Crystal	Case	Functional	IP [eV]
GaTe	sheet	PBEsol	5.35
GeTiO3	two-dimensional crystal	HSE06	6.33